{"compound": "(0001) surface of β-Si₃N₄ bearing 6.0 F and 6.0 NH per nm²", "system": "recoil ejection of H from the surface, kick 25° from the outward normal at a random open azimuth to the H atom, which has 1 H-N bond to the surface and lies 0.45 Å below the highest atom, 1.50 nm² cell at 0 K, one trajectory after a recoil of 5.845 eV", "method": "r2SCAN molecular dynamics", "rise in potential energy 2.02 fs into the simulation [eV]": 2.18, "rise in potential energy 5.49 fs into the simulation [eV]": 4.54, "rise in potential energy 42.12 fs into the simulation [eV]": 5.31, "rise in potential energy 49.06 fs into the simulation [eV]": 5.12, "rise in potential energy 54.45 fs into the simulation [eV]": 5.07, "rise in potential energy 60.73 fs into the simulation [eV]": 5.12}
{"compound": "bare α-SiO₂ (quartz) (0001), siloxane-closed", "system": "one impact of a neutral 25 eV H atom, incident along the normal, aimed at a point 0.1 Å from the highest Si atom, on a line that passes 1.57 Å from O at the top and 1.51 Å from O 0.1 Å below the top, slab at 0 K, depths below the host's highest atom, negative above it", "method": "r2SCAN molecular dynamics", "remark": "the pseudopotentials make the closest collision's repulsion too low; one trajectory, not a mean", "rise in potential energy 0.1 fs into the simulation [eV]": -0.02, "rise in potential energy 1 fs into the simulation [eV]": 0.09, "rise in potential energy 2 fs into the simulation [eV]": 0.71, "rise in potential energy 2.9 fs into the simulation [eV]": 4.17, "rise in potential energy 4.1 fs into the simulation [eV]": 23.68, "rise in potential energy 4.6 fs into the simulation [eV]": 12.91}